Task: estimate the DFT-r2SCAN result for Cd3SbBr3 (#221) (-2.4% biaxial strain in the (111) plane).
Answer: DOS near E_F (about ±0.2 eV) 0.119 states/eV per atom, strain energy E_s 7.395 meV/atom and mean in-plane stress σ_∥ (positive = tensile) -1.643 GPa